Computed values

the gas-phase protolysis Mo(N(CH3)2)4 + CH3OH → Mo(N(CH3)2)3(CH3O) + HN(CH3)2 was studied in PBE0-D3(BJ)//ωB97X-D3(BJ) (remark: the same calculation in ωB97M-V missed its lab check on activation energies), where its activation enthalpy at 298 K relative to the separated reactants on the singlet surface equals 10.6 kJ/mol.